Computed values

We ran r2SCAN meta-GGA on Ba3Te2O9 (No. 167) and found that its electron eff. mass (ab plane) is 0.49 mₑ and its effective mass of electrons along the crystallographic c axis is 0.46 mₑ. When YIn2AlS6 (C2/c) is calculated with r²SCAN+rVV10, the effective mass of electrons along the crystallographic b axis is 0.64 mₑ, the electron m* at 18° relative to the a axis is 0.68 mₑ and the electron effective mass at 18° from the normal to the ab plane is 1.4 mₑ. When RbSCN (No. 62) is calculated with r²SCAN+rVV10, the effective mass of electrons along the crystallographic b axis is 0.64 mₑ, the effective mass of electrons along the crystallographic c axis is 0.66 mₑ and the electron effective mass m_e* along the a direction is 0.79 mₑ. When ZnSO4 (No. 82) is calculated with r2SCAN meta-GGA, the electron eff. mass (ab plane) is 0.60 mₑ and the effective mass of electrons along the crystallographic c axis is 0.56 mₑ.